Computed values

ordered AgCl0.25I0.75 [P3m1], -1% uniaxial strain parallel to [11-20] by PBE+D3(BJ) -> directional harmonic mean hole mass ⟨1/mh*⟩⁻¹ 0.647 m_e, elastic strain energy 0.143 meV atom⁻¹, longitudinal stress in uniaxial tension (+) or compression (−) -0.148 GPa
VMoTe4 [P-6m2] by DFT (LDA) -> net spin moment 0.1 μB per atom
Pb2Hg2S3Se [P3m1], at 4.5 GPa by DFT-PBE -> directional harmonic mean hole mass ⟨1/mh*⟩⁻¹ 0.278 m_e
Fe2PtNi [Pmm2] by DFT-PBEsol -> crystallographic density Dx 12.46 g/cm^3, mean NN distance 2.532 Å, a-axis length 2.605 Å, length of lattice vector b 4.177 Å, unit cell dimension c 4.478 Å, mean bond length between the Pt site and its 12 nearest neighbours 2.593 Å
ordered PtS0.5Se1.5 [P2_1/m], -0.5% uniaxial strain parallel to [001] by DFT (LDA) -> electronic density of states near the Fermi level (within about 0.4 eV) 0.235 states/eV per atom
2H-copper indium oxide [P6_3/mmc], -3% (0001) biaxial strain by DFT-PBEsol -> a-axis length 3.201 Å, unit cell dimension c 11.80 Å, crystallographic density Dx 6.671 g/cm^3, mean NN distance 1.920 Å, lattice strain Δd/d0 of the (0001) planes 1.939 %
InBNP [P-6m2] by PBE+D3(BJ) -> lowest optical-branch frequency at the BZ center (negative for an imaginary mode) -140.4 cm^-1
TaMnCoAl [F-43m] by PET-OMat-S (machine-learned potential) -> heat of formation -0.4 eV/atom
CaTiO2S [P4/mmm] by DFT-r2SCAN -> volume 15 Å³/atom
BaTiGa4 [P6/mmm] by DFT-PBEsol -> heat of formation -0.3 eV/atom
InGa2P3 [Cm], +2.25% uniaxial strain parallel to [100] by DFT-PBEsol -> volume 22 Å³/atom
Pb3HgMgTe5 [R3m], under an applied pressure of 6 GPa by revPBE -> volume 30 Å³/atom
Sr2ZrFeO6 [Fm-3m] by DFT-PBE (remark: doubtful) -> crystallographic density Dx 5.565 g/cm^3, mean NN distance 2.093 Å, a-axis length 7.933 Å, mean bond length between the Sr site and its 12 nearest neighbours 2.806 Å
Cd3Cu4O7 [Imm2] by DFT-PBEsol -> heat of formation -0.7 eV/atom
Ba2Zr6BCl17 [I4/m], -1.2% (110) biaxial strain by DFT-PBEsol (remark: doubtful) -> directional harmonic mean hole mass ⟨1/mh*⟩⁻¹ 1.798 m_e
ScAlO3 (scandium aluminate) [R3m] by DFT-PBEsol (remark: doubtful: it includes the strain energy of another functional's geometry) -> heat of formation -3.3 eV/atom